Formula & Case & Functional & Remark & Result \\
\hline
the reaction MoOCl4* → MoCl4* + O* on Mo(110) precovered with 5.3 CO per nm² & 1.12 nm² cell & r2SCAN+rVV10//rev-vdW-DF2 & the same calculation in rev-vdW-DF2 missed its lab check on clean surfaces' barriers; the saddle has no imaginary mode on a rigid slab; the layer rearranges into a higher form than its reference, and a lower one may exist; any barrier to entering the layer is left out; further bonds break past the saddle & transition-state energy relative to the gas-phase reactant -5.47 eV \\
the reaction Ir(CH2CHCH2)(CO)3* → Ir(CH2CHCH2)(CO)2* + CO* on Ir(111) precovered with 5.6 CO per nm² & 1.61 nm² cell & r2SCAN+rVV10//rev-vdW-DF2 & the same calculation in rev-vdW-DF2 missed its lab check on clean surfaces' barriers; the barrier may be far too high, as the path may not begin at the reactant's lowest pose & transition-state energy relative to the gas-phase reactant -3.08 eV \\
elementary step Si$_{3}$H$_{8}$(ads) → SiH$_{3}$SiH$_{2}$SiH$_{2}$(ads) + H(ads) on PF$_{3}$-precovered (2.9 nm⁻²) δ-Ni$_{2}$Si(100) with Ni termination, indexed in the b < a < c setting & cell cross-section 1.05 nm^2 & r2SCAN+rVV10//rev-vdW-DF2 & the same calculation in rev-vdW-DF2 missed its lab check on clean surfaces' barriers; the layer rearranges into a higher form than its reference, and a lower one may exist & transition-state energy relative to the gas-phase reactant -3.38 eV; transition-state energy relative to that on the clean surface, both referenced to the gas phase 0.55 eV \\
dissociation of adsorbed HCOOH into adsorbed HCOO and H on Rh(111) at an EtCp precoverage of 1.9 nm⁻² & cell cross-section 1.57 nm^2 & rev-vdW-DF2 & this method missed its lab check on clean surfaces' barriers; any barrier to entering the layer is left out & transition-state energy relative to the gas-phase reactant -0.50 eV \\
Mo(CO)6(ads) → Mo(CO)5(ads) + CO(ads) on Si-terminated MoSi2(112) (tetragonal phase) precovered with 19.4×10¹⁴ Mo atoms/cm² & simulation cell of 1.65 nm² in the surface plane & r2SCAN+rVV10//rev-vdW-DF2 & the same calculation in rev-vdW-DF2 missed its lab check on clean surfaces' barriers; only an estimate, as no saddle converged; the top lies below the separated reactants or products & transition-state energy relative to the gas-phase reactant -6.02 eV \\
AlI$_{3}$* → AlI$_{2}$* + I* on Ta-precovered, Al-terminated Al$_{3}$Ta(110) (17.9 Ta/nm²) & cell cross-section 1.4 nm^2 & RPBE//rev-vdW-DF2 & further bonds break past the saddle & transition-state energy relative to the gas-phase reactant -3.10 eV; transition-state energy relative to that on the clean surface, both referenced to the gas phase -1.77 eV \\
the reaction WOF4* → WOF3* + F* on Si-terminated tetragonal WSi2(112) precovered with 14.5 F per nm² & 1.24 nm² cell & rev-vdW-DF2 & this method missed its lab check on clean surfaces' barriers; the layer has a lower arrangement that the search missed; the surface itself rearranges; the layer rearranges into a higher form than its reference, and a lower one may exist; may include a further rebuilding of the surface & transition-state energy relative to the gas-phase reactant 1.46 eV \\
Cl loss from adsorbed Al(CH$_{3}$)$_{2}$Cl to give Al(CH$_{3}$)$_{2}$* and Cl* on the Al/Co termination of CoAl(110) after preadsorption of 3.3 PF$_{3}$/nm² & cell cross-section 0.91 nm^2 & rev-vdW-DF2 & this method missed its lab check on clean surfaces' barriers; the saddle is mainly another motion than the bond's breaking & transition-state energy relative to the gas-phase reactant -1.13 eV \\
the reaction HCOOH* → COOH* + H* on Ru(10-15) precovered with 1.2 dmbd per nm² & 1.69 nm² cell, dmbd: 2,3-dimethylbutadiene & optB88-vdW//rev-vdW-DF2 & the same calculation in rev-vdW-DF2 missed its lab check on clean surfaces' barriers; any barrier to entering the layer is left out & transition-state energy relative to the gas-phase reactant -0.88 eV \\
AlCl3(ads) → AlCl2(ads) + Cl(ads) on Al-terminated RuAl(100), CO-precovered at 11.2 nm⁻² & simulation cell of 1.07 nm² in the surface plane & r2SCAN+rVV10//rev-vdW-DF2 & the same calculation in rev-vdW-DF2 missed its lab check on clean surfaces' barriers; the saddle has no imaginary mode on a rigid slab; the layer rearranges into a higher form than its reference, and a lower one may exist & transition-state energy relative to the gas-phase reactant 0.81 eV \\
the reaction SiH3N(CH3)2* → N(CH3)2* + SiH3* on Si-terminated TaSi2(10-12) precovered with 6.5 I per nm² & 1.53 nm² cell & RPBE//rev-vdW-DF2 & the surface itself rearranges; the layer rearranges into a higher form than its reference, and a lower one may exist; the search may have missed a lower arrangement of the layer & transition-state energy relative to the gas-phase reactant 4.39 eV \\
Mo$_{3}$Si(110) surface reaction MoF$_{5}$* → MoF$_{4}$* + F* (Si-terminated slab, 17.7 at./nm² of preadsorbed Si) & cell cross-section 1.35 nm^2 & rev-vdW-DF2 & this method missed its lab check on clean surfaces' barriers; the barrier may be too high, as the path starts above the reactants' lowest state; the surface itself rearranges; the search may have missed a lower arrangement of the layer; the barrier may be too low, as DFT didn't follow the whole path & transition-state energy relative to the gas-phase reactant -1.63 eV; transition-state energy relative to that on the clean surface, both referenced to the gas phase 1.06 eV \\
the reaction SiH2I2* → SiH2I* + I* on Si-terminated C54-TiSi2(111) precovered with 15.4 F per nm² & 1.36 nm² cell & optB88-vdW//rev-vdW-DF2 & the same calculation in rev-vdW-DF2 missed its lab check on clean surfaces' barriers; the layer has a lower arrangement that the search missed; the surface itself rearranges; counts from the reactant's rearranged layer; the top may be too high, as its layer is in a higher form than the reactant's; may include a further rebuilding of the surface & transition-state energy relative to the gas-phase reactant 1.85 eV \\
the reaction SiCl4* → SiCl3* + Cl* on Si-terminated MnP-type RhSi(011) (axes b < a < c) precovered with 10.1 F per nm² & 1.58 nm² cell & RPBE//rev-vdW-DF2 & the layer has a lower arrangement that the search missed; the saddle has no imaginary mode on a rigid slab; the surface itself rearranges; counts from the reactant's rearranged layer; the top may be too high, as its layer is in a higher form than the reactant's; may include a further rebuilding of the surface; the saddle is mainly another motion than the bond's breaking & transition-state energy relative to the gas-phase reactant 2.97 eV; transition-state energy relative to that on the clean surface, both referenced to the gas phase 1.54 eV \\
reaction Al(CH3)2Cl* → Al(CH3)2* + Cl* on Al-terminated θ-CuAl2(001) precovered with 3.8 (Cp) per nm² & cell cross-section 1.83 nm^2 & optB88-vdW//rev-vdW-DF2 & the same calculation in rev-vdW-DF2 missed its lab check on clean surfaces' barriers; the barrier may be far too high, as the path may not begin at the reactant's lowest pose; the surface itself rearranges; the layer rearranges into a higher form than its reference, and a lower one may exist; the search may have missed a lower arrangement of the layer; any barrier to entering the layer is left out; only an estimate, as no saddle converged & transition-state energy relative to the gas-phase reactant 0.19 eV \\
elementary step SiH$_{4}$* → SiH$_{3}$* + H* on NbSi$_{2}$(10$\bar{1}$2) (Si termination) with N(CH$_{3}$)$_{2}$ pre-adsorbed at 3.9 per nm² & cell cross-section 1.53 nm^2 & r2SCAN+rVV10//rev-vdW-DF2 & the same calculation in rev-vdW-DF2 missed its lab check on clean surfaces' barriers; the layer rearranges into a higher form than its reference, and a lower one may exist; any barrier to entering the layer is left out & transition-state energy relative to the gas-phase reactant -0.35 eV \\
SiCl$_{3}$OC(CH$_{3}$)(CHC(CH$_{3}$)(O))(a) → acac(a) + SiCl$_{3}$(a) on CoSi$_{2}$ (110) with Co/Si termination & acac: acetylacetonate & optB88-vdW//rev-vdW-DF2 & the same calculation in rev-vdW-DF2 missed its lab check; only an estimate, as no saddle converged & transition-state energy relative to the gas-phase reactant -1.36 eV \\
reaction AlCpI2* → AlCpI* + I* on Al/Rh-terminated RhAl(110) & - & RPBE//rev-vdW-DF2 & - & transition-state energy relative to the gas-phase reactant -0.85 eV \\
Si$_{3}$H$_{8}$* dissociation to SiH$_{3}$SiHSiH$_{3}$* + H* over Si-terminated HfSi(210) (lattice constants b < c < a) & - & optB88-vdW//rev-vdW-DF2 & the same calculation in rev-vdW-DF2 missed its lab check; the barrier may be too low, as DFT didn't follow the whole path & transition-state energy relative to the gas-phase reactant -1.63 eV \\
the reaction Si3H8* → SiH3SiHSiH3* + H* on Ru/Si-terminated CsCl-type RuSi(110) precovered with 7.2 Cl per nm² & 0.97 nm² cell & RPBE//rev-vdW-DF2 & the barrier may be too high, as the path starts above the reactants' lowest state; the surface itself rearranges; any barrier to entering the layer is left out & transition-state energy relative to the gas-phase reactant 0.78 eV \\
the reaction HI* → H* + I* on Al-terminated γ-TiAl(110) precovered with 7.3 I per nm² & 1.37 nm² cell & RPBE//rev-vdW-DF2 & the layer has a lower arrangement that the search missed; the surface itself rearranges; counts from the reactant's rearranged layer; the search may have missed a lower arrangement of the layer; may include a further rebuilding of the surface & transition-state energy relative to the gas-phase reactant 0.95 eV \\
I loss from adsorbed AlI$_{3}$ to give AlI$_{2}$* and I* on the Al/Ni termination of NiAl(110) after preadsorption of 3.2 PF$_{3}$/nm² & cell cross-section 0.94 nm^2 & rev-vdW-DF2 & this method missed its lab check on clean surfaces' barriers; the saddle has no imaginary mode on a rigid slab; the layer rearranges into a higher form than its reference, and a lower one may exist; any barrier to entering the layer is left out; an earlier saddle may be higher & transition-state energy relative to the gas-phase reactant -1.30 eV \\
the reaction Al(acac)(CH3)2* → Al(acac)(CH3)* + CH3* on Ni(111) & acac: acetylacetonate & rev-vdW-DF2 & this method missed its lab check; DFT didn't follow the whole path & transition-state energy relative to the gas-phase reactant -1.18 eV \\
the reaction TiBr4* → TiBr3* + Br* on Al-terminated Al3Ti(110) precovered with 3.6 CH3CH(CH2)CH3 per nm² & 1.4 nm² cell & r2SCAN+rVV10//rev-vdW-DF2 & the same calculation in rev-vdW-DF2 missed its lab check on clean surfaces' barriers; the layer rearranges into a higher form than its reference, and a lower one may exist & transition-state energy relative to the gas-phase reactant 0.02 eV \\